DFT results

HSE06 on r2SCAN geometries run on amorphous InGaZnO4, In atom (neighbours O at 2.07, 2.09, 2.11, 2.12 and 2.30 Å; nearest metal Zn at 3.02 Å; 5.78 Å from the defect) at an O vacancy holding one H (charge 0; as H on metal; the missing O was bonded to 1 Ga and 2 Zn; nearest metals Zn at 1.9 Å, Ga at 1.9 Å, Zn at 2.2 Å, Ga at 2.8 Å and Zn at 2.9 Å) (remark: not checked against measurements; a learned potential made the glass; the structure isn't a minimum in HSE06; this method's Ga and In couplings were 30 to 70% too small in two measured radicals; the isotropic part lacks core polarization; this form is never the stable one in HSE06) finished: ¹¹⁵In isotropic hyperfine coupling constant = 29.7 MHz, smallest-magnitude principal value of the ¹¹⁵In hyperfine tensor = 26.2 MHz, ¹¹⁵In HFCC (intermediate-magnitude principal component) = 26.5 MHz, largest-magnitude principal value of the ¹¹⁵In hyperfine tensor = 36.4 MHz